Computed values

Calculations on the bimolecular gas-phase insertion step SiH₂ + RuCl₂(CO)₃ → Ru(SiH₂Cl)Cl(CO)₃ with CCSD(T)//ωB97X-D3(BJ) (remark: the same calculation in ωB97M-V missed its lab check on transition metals' reaction enthalpies) yield an enthalpy of reaction at 298 K of -367.4 kJ/mol. Calculations on the reaction Si-CH3 + NH3 → Si-NH2 + CH4 of one molecule with one Si-CH3 bond in p-OSG (SiCOH) with 2 CH3 per 3 Si (cell composition Si₂₇C₁₈O₄₅H₅₄) (at one 1.84 Å bond picked for a low transition state and for a low product, with the attacked Si bonded to 3 O and 1 C, and the leaving C to 3 H and 1 Si at angles of 111°, 111° and 111° to the bond, before the molecule comes) with r²SCAN+rVV10 (remark: the glass is a bond-switching model) yield a partial charge of the attacked silicon from Bader analysis of 3.15 e and a Bader effective charge of the departing C atom of -0.77 e. With ωB97M-V/SMD//B3LYP-D4, we obtain for In-P bond oxidation by H₂O₂ + H₃O⁺ (aqueous, In(OH)₂(H₂O)-PH₂ cluster as a model for InP) (stepwise oxidation mechanism, with 3 additional explicit waters, etchant as a preformed complex at 1 M) (remark: this method missed its lab check; probably too high, as this functional overestimates saddles with a long O-O bond; includes the metal's uptake of water; the metal may hold too few waters) a Gibbs energy of the first transition state relative to the separated reactants (P-O forms, O-O breaks and 2 H transfers, 25 °C) of 55.0 kJ/mol. With RPBE//rev-vdW-DF2, we obtain for NHNH* dissociation to 2 NH* on Rh(111) (remark: not checked against measurements) an energy change of the surface reaction, each species adsorbed on its own of -1.64 eV. Calculations on oxygen vacancy in amorphous mixed Ga–Zn oxide, metal ratio Ga:Zn = 1:2 (N = 156 atoms, sample 6, EF − E_CBM = 0, with respect to ½O₂) with HSE06 (remark: a learned potential made the glass; not checked against measurements) yield an E_f + Em (lowest formation energy, long-range migration barrier), q = +2 of 4.73 eV. With r²SCAN+rVV10, we obtain for the reaction Si-O + NH3 → Si-NH2 + H-O of one molecule with one Si-O bond in amorphous SiO2 of ordinary density, built by bond switching (at one 1.64 Å bond picked for a low product, with the attacked Si bonded to 4 O, and the leaving O to 2 Si at an angle of 143° to the bond) (remark: this method missed its lab check on reaction energies; the glass is a bond-switching model) an energy change on reaction, starting from the free gas and the gas-free glass (negative when favoured) of -0.44 eV. With RPBE//r²SCAN+rVV10, we obtain for the reaction Li* + F* + Hacac(g) → Li vacancy + Li(acac)(g) + HF(g) at a top Li atom (originally bonded to 5 F) on LiF(100) slab (1.18 nm² surface cell) (remark: r2SCAN+rVV10 missed its lab check on which materials etch) an overall ΔE per removed atom of 2.59 eV. With B2GP-PLYP-D3(BJ)//ωB97X-D3(BJ), we obtain for the gas-phase dissociative ionization e⁻ + SnH3(iPr) → SnH3 + iPr⁺ + 2 e⁻ (remark: not checked against measurements) an Eth (thermochemical, 0 K) of 9.92 eV. Calculations on polar orthorhombic (Pca21) ZrO2 with Gd on 6.25% of the cation sites and compensating vacancies on 1.56% of the O sites ((001) film at +2% biaxial strain, one quasi-random Zr30Gd2O63 cell) with r²SCAN+rVV10 yield a density of 5.958 g cm⁻³ and an ω_eff of the polar phonons of 273 cm⁻¹. With r²SCAN+rVV10//rev-vdW-DF2, we obtain for adsorbed CO on the (111) surface of nickel (surface cell area 0.85 nm²) (remark: not checked against measurements; the surface itself rearranges; a forced packing, past saturation) an integral adsorption energy per adsorbate at 16.5 nm⁻² (negative if bound) of -1.25 eV. With r²SCAN, we obtain for Mo at the coincidence interface of Ru(0001) with N-terminated TiN(111) (one solute atom per 1.01 nm², matched at 16:13 surface cells, rotated by 13.9°, TiN strained by 0.3% and 0.3%) (remark: not checked against measurements; an idealized interface, with no sites tried inside the TiN) a free-surface segregation energy of a solute from a substitutional site in bulk Ru to the Ru fracture surface (negative if bound) of -0.41 eV. With scalar-relativistic r²SCAN, we obtain for an isolated pair of neutral Al and Hf atoms (lowest electronic state found, positive if the Hf end is positive) a dipole at 2 Å internuclear separation of 2.07 D, a dipole at 2.2 Å internuclear separation of 1.41 D and a dipole at 2.4 Å internuclear separation of 1.60 D.